First-principles data

Q: What does r2SCAN+rVV10//rev-vdW-DF2 give for Al(C<sub>2</sub>H<sub>5</sub>)Cl* → AlCl* + C<sub>2</sub>H<sub>5</sub>* on Al-terminated Al<sub>3</sub>Ta(110) (remark: the same calculation in rev-vdW-DF2 missed its lab check; no saddle, and the path may rise further; the top lies below the separated reactants or products)?
A: The E<sub>max</sub>(proposed path) − E(adsorbed reactant) is 0.61 eV.

Q: What does rev-vdW-DF2 give for the reaction Al(C2H5)F2* → AlF2* + C2H5* on Al/Co-terminated CoAl(110) (remark: this method missed its lab check; an earlier saddle may be higher; no saddle was found on the path)?
A: The E<sub>max</sub>(proposed path) − E(adsorbed reactant) is 0.14 eV and the highest energy on the proposed pathway, relative to the vapour-phase reactant is -1.62 eV.

Q: What does RPBE//rev-vdW-DF2 give for the reaction Ru(cyclo[C(C(CH3)2)CHCHC(CH3)CHCH])(chd)* → Ru(chd)* + cyclo[C(C(CH3)2)CHCHC(CH3)CHCH]* on Ru(0001) (chd: 1,3-cyclohexadiene) (remark: a bond is so stretched that an adsorbate may be little more than its pieces; the path may not begin at the reactant's pose; no saddle was found on the path)?
A: The E<sub>max</sub>(proposed path) − E(adsorbed reactant) is 0.00 eV.

Task: estimate the optB88-vdW//rev-vdW-DF2 result for the reaction AlHCl* → AlCl* + H* on W(110) (remark: the same calculation in rev-vdW-DF2 missed its lab check; no saddle, as the path falls straight to the products).
Answer: E<sub>max</sub>(proposed path) − E(adsorbed reactant) 0.07 eV